1. NH3 adsorbed on bare zinc-blende ZnS(110), coverage 0.82 per nm², intact: rev-vdW-DF2//r²SCAN+rVV10 (remark: the same calculation in r2SCAN+rVV10 missed its lab check) adsorption energy (negative if bound) -1.17 eV
2. Ti(OiPr)4 adsorbed on bare rutile SnO2(110), molecularly adsorbed at 0.58 per nm²: r²SCAN+rVV10 (remark: not checked against measurements; depends on the slab's thickness) adsorption energy (negative if bound) -3.42 eV
3. RuO$_{4}$ adsorbed on the CH$_{3}$-precovered Al-terminated RuAl(100) surface (2.8 CH$_{3}$/nm²), surface cell area 1.07 nm²: rev-vdW-DF2 (remark: this method missed its lab check on clean surfaces; the surface itself rearranges) adsorption energy (negative if bound) -7.76 eV, change in adsorption energy from the clean surface (positive if weaker) 0.11 eV
4. SiCl$_{2}$ adsorbed on Ru(0001) already carrying 15.7 Si adatoms per square nanometre, surface cell area 1.02 nm²: optB88-vdW//rev-vdW-DF2 (remark: the same calculation in rev-vdW-DF2 missed its lab check on clean surfaces; the layer is metastable) adsorption energy (negative if bound) -2.05 eV, change in adsorption energy from the clean surface (positive if weaker) 1.21 eV
5. atomic hydrogen on the bare Au(111) surface, surface coverage 0.86 /nm²: rev-vdW-DF2 (remark: the same calculation in r2SCAN+rVV10 missed its lab check; the real surface's reconstruction is left out) adsorption energy (negative if bound) -2.28 eV, adsorption energy (against half a free H2 molecule) 0.15 eV
6. SiBr(CH3)3 adsorbed on Mo(110): RPBE//rev-vdW-DF2 (remark: the same calculation in rev-vdW-DF2 missed its lab check) adsorption energy (negative if bound) 0.15 eV, formation energy (against CH4(g), SiH4(g), HBr(g) and H2(g)) 0.26 eV
7. H$_{2}$O adsorbed on unpassivated 4H-SiC(11-20), molecularly adsorbed at 0.93 per nm²: rev-vdW-DF2//r²SCAN+rVV10 (remark: the same calculation in r2SCAN+rVV10 missed its lab check; the search probably missed a loosely bound state; at best metastable, as a reacted form is lower in r2SCAN+rVV10) adsorption energy (negative if bound) 1.86 eV
8. WCp2H2 adsorbed on α-cristobalite SiO2(101) with 4.9 single silanols per nm², coverage 0.61 per nm², intact: ωB97M-V//r²SCAN+rVV10 (remark: the same calculation in r2SCAN+rVV10 missed its lab check) adsorption energy (negative if bound) -1.16 eV
9. Ta(NMe2)5 adsorbed on Si(111), with one H on each top Si atom, molecularly adsorbed at 0.87 per nm²: HSE06-D3//r²SCAN+rVV10 (remark: not checked against measurements) adsorption energy (negative if bound) -0.77 eV
10. Rh(acac)(CO)2 adsorbed on Rh(111) precovered with 10.2 O per nm², 1.57 nm² cell, acac: acetylacetonate: r²SCAN+rVV10//rev-vdW-DF2 (remark: the same calculation in rev-vdW-DF2 missed its lab check on clean surfaces; the slab's lower magnetic state isn't used) adsorption energy (negative if bound) -1.39 eV
11. Hdmap adsorbed on Ni-terminated δ-Ni2Si(100) (axes b < a < c), Hdmap: 1-dimethylamino-2-propanol: RPBE//rev-vdW-DF2 (remark: the same calculation in rev-vdW-DF2 missed its lab check) adsorption energy (negative if bound) -0.41 eV, formation energy (against CH4(g), H2O(g), NH3(g) and H2(g)) 5.22 eV
12. Ru(EtCp)2 adsorbed on fluorinated α-Al2O3(0001), with 15.3 bridging F per nm², molecularly adsorbed at 0.73 per nm²: ωB97M-V//r²SCAN+rVV10 (remark: not checked against measurements) adsorption energy (negative if bound) -0.68 eV
13. MeSH adsorbed on β-Si3N4(0001) with 6.0 F and 6.0 NH per nm², molecularly adsorbed at 0.67 per nm²: HSE06-D3//r²SCAN+rVV10 (remark: not checked against measurements) adsorption energy (negative if bound) -0.47 eV
14. BHI₂ on Cu(111): RPBE//rev-vdW-DF2 (remark: the same calculation in rev-vdW-DF2 missed its lab check; some starts fell apart, so it may be short-lived) adsorption energy (negative if bound) 0.34 eV, formation energy (against HI(g), BH3(g) and H2(g)) -0.81 eV
15. SiCl$_{3}$OCH$_{3}$ on the Si-terminated (10-12) surface of NbSi$_{2}$: rev-vdW-DF2 (remark: this method missed its lab check) adsorption energy (negative if bound) -0.51 eV, formation energy (against CH4(g), H2O(g), SiH4(g), HCl(g) and H2(g)) -2.71 eV
16. adsorbed Si$_{2}$Cl$_{6}$ on Si-terminated tetragonal MoSi$_{2}$(112): rev-vdW-DF2 (remark: this method missed its lab check) adsorption energy (negative if bound) -0.58 eV, formation energy (against HCl(g), SiH4(g) and H2(g)) -5.33 eV